Calculated properties

[HSE06 ΔSCF on r²SCAN+rVV10 geometries] hydroxylated monoclinic HfO2(-111), with 2.3 terminal OH and 2.3 bridging OH per nm², C atom (in C6H17HfN3; bonded to 3 H and N; one of 5 alike) of the adsorbed product of the step O-Hf(NMe2)3* + O → O-Hf(NMe2)2(NMeCH2)* + OH (earlier: Hf(NMe2)4 binds at O-H and loses NMe2 as HNMe2), coverage 0.76 per nm² (remark: not checked against measurements; the product may have lower forms): C 1s core-level shift (CLS) vs. C bonded to 3 H and N in gas-phase TDMAH, averaged over 8 such atoms = -0.25 eV
[r²SCAN ΔSCF on r²SCAN+rVV10 geometries] clean (1̄11)-oriented monoclinic ZrO₂ surface, C atom (bonded to 3 H and N; one of 3 alike) of intact adsorbed NMe3, adsorbed at an areal density of 0.75/nm² (remark: not checked against measurements): core-level C 1s binding-energy shift (relative to C bonded to 3 H and N in gaseous NMe3) = -0.14 eV, initial-state part of the C 1s shift (relative to C bonded to 3 H and N in gaseous NMe3) = 1.27 eV, final-state (screening) part of the C 1s shift (relative to C bonded to 3 H and N in gaseous NMe3) = -1.41 eV